## OH⁻-induced splitting of the Si–Si linkage in SiF₃-SiH₃ (a molecular model of silicon) in water with N(CH₃)₄⁺ present, 3 further explicit waters, etchant at 1 mol/L, its parts already together, associative path
ωB97M-V/C-PCM//B3LYP-D4 results
remark: this method missed its lab check
Gibbs free energy of the reactant complex relative to the separated reactants at 25 °C: 34.4 kJ mol⁻¹
G_rel of the 1st intermediate (adduct, T = 25 °C, referenced to separated reactants): -89.4 kJ mol⁻¹
G_rel of the second TS (Si–Si bond rupture, 25 °C, zero at the isolated reactants): -12.8 kJ mol⁻¹
ΔG(IM2) relative to isolated reactants (bond cleaved, new group on central atom, T = 25 °C): -36.9 kJ mol⁻¹
G(TS3, 2 H transfers) − ΣG(isolated reactants) at 25 °C: -22.1 kJ mol⁻¹
ΔG of the product complex vs. separated reactants (25 °C): -194.5 kJ mol⁻¹

## Ga3AlP4 (P-43m), Si on P's site, an ordered alloy
DD-RSH-CAM results
remark: not converged with the cell's size; this method missed its lab check on levels
ZPL energy for electron capture by the 0 charge state: 2.04 eV
reorganization energy for electron capture by the q = 0 defect: 0.29 eV
average phonon energy for electron capture in charge state 0: 42 meV
HR factor S, lower limit (e⁻ capture, charge state 0): 6.9
classical CC-diagram barrier to nonradiative electron trapping by a defect of charge 0: 2.63 eV
emission peak energy for radiative electron capture in charge state 0: 1.75 eV

## ZnInGaO4 (R3m), Sc on Ga's site, ordered model, neutral, 1e20 defects/cm³
PBEsol (partly with r2SCAN force constants) + T-matrix and Boltzmann transport results
remark: the same calculation in r2SCAN missed its lab check; the real, disordered material conducts heat much less well
average inverse relaxation time for phonon-defect scattering at 2 THz (force-constant change ΔK only): 0.69 ns⁻¹

## alpha-Al₂O₃, Na_Al center, charge 0, spin 1, about C1 symmetry, nucleus: O with 4 Al at 1.87 to 2.04 Å, 2.17 Å from the atom with the most spin
DFT-HSE06 results
spin-up minus spin-down p occupation in the atom's PAW sphere: 0.261 electrons

## HfC (Fm-3m, no. 225), diffusion of interstitial F, at rest F takes a site of C and pushes that atom out
r2SCAN + harmonic transition-state theory results
remark: not checked against measurements; most of the impurity would be trapped at vacancies, so a measured diffusivity would be lower; reaching this path from the most stable site may cost more
base-10 logarithm of the diffusivity D (m²/s) at 100 °C: -45.0
base-10 logarithm of the diffusivity D (m²/s) at 400 °C: -28.3
base-10 logarithm of the diffusivity D (m²/s) at 800 °C: -20.7
diffusion E_a (local Arrhenius slope, 400 °C): 2.76 eV
base-10 logarithm of the Arrhenius prefactor for diffusion in m²/s at 400 °C: -7.7

## Zn-decorated (21-31) twin boundary of hcp-Ru, 1.07 solute atoms per nm²
DFT-r2SCAN results
remark: this method missed its lab check
strongest-binding-site segregation energy, relative to the most stable site in bulk Ru (negative if bound): -0.63 eV

## H interstitial close to the Si(001)/HfSiO₄ interface, 7.6 Å into the amorphous HfSiO4 from interface 2, the lower (001) face of Si against HfSiO4, bonded to 1 O at charge +1, bonded to 1 Si at charge -1
TASK results
remark: one site in one model; shallow levels aren't counted
stable charge q for E_V ≤ E_F ≤ E_C of Si: -1 e

## CoSi₂ (Fm-3m, no. 225), Fe_Co center
RPBE on r2SCAN geometries results
remark: not checked against measurements
heat of solution of iron (references: bulk Fe and bulk Co): 0.66 eV